Simulation summary

DFT-PBEsol gives a (11-20) slab of 2H-LiNbS2 (6.7 Å film) an electron affinity of 3.93 eV.
DFT (LDA) gives a sheet of HfS2 an electron affinity of 6.13 eV.
DFT-PBE gives a neutral vacant Se site (site 4 of 5) in a sheet of In4Ga2Se5S (36-atom cell) (remark: doubtful) an electron affinity of 4.75 eV.
PBE0@PBE gives an isolated sheet of Bi3SbTe6 (space group Cm, #8) (1 layer) an electron affinity of 3.95 eV.
DFT-r2SCAN predicts that a (100) slab of melilite-type La2Si3N4O3 (11.7 Å film) has an electron affinity of 1.87 eV.
rev-vdW-DF2 predicts that a sheet of Bi2SbGaTe6 (space group Cm) (1 layer) (remark: doubtful) has an electron affinity of 5.07 eV.
DFT-PBE gives a (11-20) slab of O3-KCrS2 (7.2 Å film) an electron affinity of 2.93 eV.
When SnO2 (P42/mnm) is measured, the electron affinity is 4.8 eV. DFT-PBEsol predicts that a (100) slab of SnO2 (space group I4/m, #87) (16.0 Å film) has an electron affinity of 6.38 eV.